First-principles data

FeV2S4 (C2/m, #12) by LDA → magnetic moment 0.06 μB per atom